Computed values

| Crystal | Space group | Method | Static permittivity that screens a point charge |
|---|---|---|---|
| Nb3TeBr3Cl4 | P3m1 | r2SCAN+rVV10 | 7.1 |